First-principles data

diamond(100)(2×1) + 23.7 H/nm², adsorbed on the bare symmetric-dimer surface, A = 1.01 nm² per surface cell / r²SCAN+rVV10 (remark: a rebuilt layer, which a real surface needn't reach; from a provisional projection; r2SCAN+rVV10's magnetism here may be an artefact) / ICOHP(H-C), mean for added H bonded to 1 C: -8.76 eV / mean ICOBI per H–C bond, added H with 1 C neighbours: 0.92